DFT results

Formula & Case & Theory & Remark & Result \\
\hline
Hg-doped GaAs (F-43m, 6.25% of Ga sites substituted, 1.4×10²¹ cm⁻³) & periodically doped with neutral impurities, r2SCAN cell parameters from before doping, excluding SOC & HSE06 on r2SCAN geometries & this method missed its lab check & calculated change in the band gap on doping (between the host-like band edges) -0.155 eV \\
amorphous In-Ga-Zn oxide (In:Ga:Zn = 2:3:1) & O atom (bonded to 3 In and 1 Zn; 2.95 Å from the defect) at an O vacancy holding one H (charge +1; as H on metal; the missing O was bonded to 1 In and 2 Ga; nearest metals Ga at 1.6 Å, In at 2.5 Å, Ga at 2.8 Å, Ga at 2.8 Å and In at 3.2 Å) & LAK on r2SCAN geometries & such values missed their lab check; a learned potential made the glass; includes a lasting rearrangement of the glass & quadrupole coupling C_Q of ¹⁷O 2.42 MHz \\